Simulation summary

When the Au3 P2(01-12) surface (#166) is calculated with DFT-r2SCAN, the work function is 5.09 eV.
We ran r2SCAN+rVV10 on B1 C3 Y1 (#25) (spin-restricted) and found that its volume is 9.8 Å³ per atom.
When Au1 Ba2 (#186) is calculated with r2SCAN+rVV10, the energy of formation is -0.50 eV per atom.
As measured, I5 Sn2 Tl1 (I4/mcm) has a density of 6.1 g/cm³. We ran r2SCAN+rVV10 on I5 Sn2 Tl1 (#140) and found that its density is 6.06 g/cm³, its energy above competing phases is 4 meV/atom and its cohesive energy is 2.64 eV/atom.
When SiC: 4H-SiC with 1 Al and 2 C added, and 2 Si removed, in charge state −1, structure c8959f is calculated with DFT-r2SCAN, the energy from the start is -0.89 eV.
We ran r2SCAN, against HSE06's band edges on the Hᵢ defect in Na1 Nb1 O2 (#194) and found that its defect's deepest level, from the nearer band edge is 0.97 eV, its defect's donor level, below the conduction-band bottom is 0.97 eV and its interstitial hydrogen's acceptor level above the valence-band top is 1.62 eV.
When Hf1 Ra1 S3 (#221) is calculated with r2SCAN+rVV10, the energy of formation is -2.13 eV per atom.
When the L21 CuAuZn₂(331) surface is calculated with DFT-PBE, the surface energy is 0.94 J/m².
When Pd1 Ra1 Zn1 (#129) is calculated with DFT-r2SCAN, the volume is 29.6 Å³ per atom.
We ran DFT-HSE06 on Rb3LuBr6 (P21/c) and found that its calculated band gap is 5.77 eV.
Measurements on AlP (F-43m) find a formation enthalpy of -166.6 kJ/mol (sphalerite). We ran DFT-r2SCAN on cubic aluminium phosphide and found that its energy of formation is -0.75 eV per atom.
When Ac1 N5 Th3 (#160) is calculated with DFT-r2SCAN, the energy of formation is -1.72 eV per atom.